First-principles data

Q: What does HSE06 ΔSCF on r2SCAN geometries give for an O atom (neighbours Zn at 1.90 Å (which has 3 O), Ga at 1.96 Å (5 O), In at 2.23 Å (5 O), In at 2.49 Å (5 O); 3.26 Å from the defect) at an O vacancy (charge +2; the missing O was bonded to 1 Ga and 2 Zn; nearest metals Zn at 2.1 Å, Zn at 3.1 Å, Zn at 3.3 Å, Zn at 3.4 Å and In at 3.4 Å) in reduced-density amorphous InGaZnO4 (ρ = 5.24 g cm⁻³) (remark: not checked against measurements; a learned potential made the glass; includes a lasting rearrangement of the glass; without the cell's charged background, about 0.2 eV higher per unit of positive charge)?
A: The core-level O 1s binding-energy shift (relative to its element's mean in the defect-free film) is 0.41 eV.